orthorhombic AlBAs2 [No. 25] | HSE06@PBE | calculated energy band gap: 0.7 eV
monoclinic W3MoSe6Te2 [No. 6], under biaxial strain of -1.6% in the (001) plane | SevenNet-l3i5+D3(BJ) (machine-learned potential) | atomic volume: 21 Å^3/atom
trigonal InPO4 (indium phosphate) [No. 152] | r²SCAN (remark: doubtful: it includes the strain energy of another functional's geometry) | ΔH_f: -2.2 eV per atom
ScNi6C2Te2 [Pm] | PBE+rVV10L | calculated energy band gap: 0.0 eV
Ga2SbAsSe3Te3, sheet | HSE06@PBE (remark: doubtful) | ionization potential: 5.6 eV
rhombohedral SrCaNCl [No. 160] | PBE+D3 (remark: doubtful: it includes the strain energy of another functional's geometry) | ΔH_f: -1.6 eV per atom
tetragonal lanthanum iron boride (LaFeB2) [No. 76] | GGA-PBE | atomic volume: 15 Å^3/atom
trigonal barium magnesium phosphide (BaMg2P2) [No. 164], under biaxial strain of +1.5% in the (0001) plane | GGA-PBEsol | lowest ω_opt(Γ) (< 0 if imaginary): 106.7 1/cm | mean electronic dielectric constant ε_∞: 8.544 | long-wavelength refractive index n_∞ averaged over polarisation directions: 2.923
tetragonal YTaO4 (yttrium tantalate) [No. 115] | HSE06@PBE | calculated energy band gap: 4.4 eV; vs experiment: YTaO4 (phase not stated): optical gap = 5.1 eV (undoped, absorption and luminescence spectra)
IrAgCdSn [P21], +1.6% biaxial strain in the (100) plane | GGA-PBE | longest Ag bond length in the first coordination shell: 3.444 Å | out-of-plane strain normal to (100): -1.185 %
monoclinic cadmium zinc tungsten oxide (CdZnW2O8) [No. 3], under biaxial strain of -2% in the (001) plane | MACE-MPA-0 (machine-learned potential) | strain energy E_s: 5.632 meV/atom | average in-plane normal stress (+ tensile, − compressive): -3.808 GPa
rhombohedral Cd2PI [No. 160], under biaxial strain of +1.5% in the (0001) plane | PBE+D2 | calculated minimum direct band gap: 0.145 eV
tetragonal lead zirconium tin oxide (Pb2ZrSnO6) [No. 123] | GGA-PBE | atomic volume: 14 Å^3/atom
tetragonal Fe-Co-Pt compound Fe2Co3Pt3 [No. 99], +1% uniaxial deformation along [100] | LDA | net magnetic moment μ: 1.4 μB/atom
tetragonal chromium titanium nitride (CrTiN2) [No. 123] | LDA (VWN) | calculated energy band gap: 0.0 eV
SnSi7 [P-43m], +0.5% uniaxial strain along [110] | GFN1-xTB (tight binding) | lowest ω_opt(Γ) (< 0 if imaginary): 70.09 1/cm